Crystal, Space group, Theory, Screening wavenumber [Å⁻¹]
Zr2N2Se, "P63/mmc, No. 194", a fit to the RPA's screening (on r2SCAN's bands), 1.40
thallium(III) chloride, "C2/m, No. 12", a fit to the RPA's screening (on r2SCAN's bands), 1.23